Computed values

| crystal | theory | remark | energy change on dissociative chemisorption from the free gas [eV] |
|---|---|---|---|
| one HCl molecule on suspended graphene containing a single-ring six-atom hole | rev-vdW-DF2 on r²SCAN+rVV10 geometries | r2SCAN+rVV10 missed its lab check on the few such cases measured; one such state, which may not be the lowest | -4.98 |